formula & space group & theory & result \\
\hline
BiTaW$_2$O$_{10}$ & Amm2, orthorhombic & r2SCAN shifted to the HSE06 gap & static refractive index n(0) 2.37; optical dielectric constant 5.62; refractive index n (λ = 589 nm) 2.52; birefringence in the long-wavelength limit 0.256; double refraction for 589 nm light 0.293; direct-transition absorption onset at α = 1 × 10⁴ cm⁻¹ 2.80 eV \\
C$_{10}$H$_{18}$Cu$_3$N$_4$O$_{16}$P$_4$ & P$\bar{1}$, triclinic & r2SCAN+rVV10 & shear elastic modulus 20.5 GPa; E 53.6 GPa; Poisson's ratio 0.31; theoretical density 2.56 g cm⁻³; incompressibility K 38.2 GPa; Ranganathan–Ostoja-Starzewski anisotropy index 3.5 \\
NdYCrN4 & P21/m & r²SCAN & heat of formation -1.3 eV per atom \\
ZnTe$_6$O$_{13}$ & R$\bar{3}$, rhombohedral & r2SCAN + spin-orbit coupling & spin-orbit-induced spin splitting in the valence band 0.00 meV; valence-band linear Rashba/Dresselhaus spin-splitting coefficient 0.00 eV Å; spin splitting of the conduction band 0.00 meV; conduction band spin splitting parameter α$_c$ 0.00 eV Å \\
GdBiI$_6$ & C2, monoclinic & HSE & calculated bandgap 3.5 eV \\
BaNiScS$_3$ & Cmcm, orthorhombic & r²SCAN & absolute value of the nuclear quadrupole coupling constant of nickel 38.5 MHz; highest Ni NQR frequency 19.6 MHz; EFG V$_{zz}$ (Sc) 1.14 ×10²¹ V/m²; η of the EFG at Sc 0.11; absolute value of the nuclear quadrupole coupling constant of scandium 6.09 MHz; highest Sc NQR frequency 1.30 MHz \\
Ba$_8$Rh$_3$Ag & R$\bar{3}$m, rhombohedral & r2SCAN+rVV10 & heat of formation -0.2 eV per atom \\
CsRbSeO$_3$ & P$\bar{3}$m1, trigonal & r²SCAN & Cs 5p orbital occupancy per atom 6.0; centroid of the occupied Cs 5p PDOS (E$_{VBM}$ = 0) -6.96 eV; Rb 4p orbital occupancy per atom 6.0; centroid of the occupied Rb 4p PDOS (E$_{VBM}$ = 0) -9.24 eV; Se 4p orbital occupancy per atom 2.2; centroid of the occupied Se 4p PDOS (E$_{VBM}$ = 0) -4.37 eV \\
BaGa$_4$Se$_7$ & Pc, monoclinic & r2SCAN+rVV10 & hole effective mass at 7° from the a axis 0.41 m_0; hole effective mass at 7° from the normal to the ab plane 2.6 m_0; m$_h$* along b 3.5 m_0 \\
Nb2VZn & P4/mmm & r²SCAN & interband ε$_2$ at 0.5 eV 46; interband ε$_2$ at 0.75 eV 47; interband ε$_2$ at 1 eV 44; interband ε$_2$ at 1.25 eV 36; interband ε$_2$ at 1.5 eV 35; interband ε$_2$ at 2 eV 27 \\
Eu$_2$SiS$_4$ & P2$_1$, monoclinic & r2SCAN shifted to the HSE06 gap & calculated onset–gap separation (E$_{onset}$ − E$_{gap}$) 0.04 eV; direct-transition absorption onset at α = 10 × 10⁴ cm⁻¹ 3.14 eV; α$_{direct}$ at λ = 589 nm 0.48 per μm; maximum theoretical PV efficiency for a 0.5-micrometer-thick absorber (direct absorption only) 19.8 % \\
CsPuTe2 & R-3m & HSE & calculated bandgap 1.3 eV \\
BaSr2TeO6 & P21/c & r²SCAN & hole effective mass at 5° from the normal to the ab plane 2.3 m_0; m$_h$* along b 5.1 m_0; hole effective mass at 5° from the a axis 6.6 m_0 \\
C6H8Br2HgN2 & P-1 & r2SCAN+rVV10 & H–C nearest-neighbor distance 1.09 Å; N–C nearest-neighbor distance 1.33 Å; N–Hg nearest-neighbor distance 2.51 Å; Hg–Br nearest-neighbor distance 2.53 Å \\
Rb2ZnNp3O12 & C2/m & r2SCAN+U & μ_0M_s 0.037 T \\
K$_2$PuI$_4$Cl$_2$ & C2/m, monoclinic & r2SCAN+rVV10 & electron DOS effective mass 16 m_0; effective conduction band density of states (300 K) 1.6e+21 cm⁻³; energy difference from the first conduction band to the next with the same spin 0.22 eV; m$_h$ 1.1 m_0; hole DOS effective mass 1.6 m_0; N$_V$ (300 K) 5.1e+19 cm⁻³ \\